With RPBE//r2SCAN+rVV10, we obtain for a neutral As atom on P's site in clean mixed-dimer GaP(001)-(2×4) surface (2.36 nm² cell) (remark: r2SCAN+rVV10 missed its lab check) an energy change on moving the atom from the seventh atomic layer to the outermost layer, negative if favourable of -0.38 eV, a segregation energy from the seventh atomic layer to the third atomic layer (negative if favourable) of -0.15 eV and a segregation energy L7 → L5 (negative = favourable) of -0.05 eV.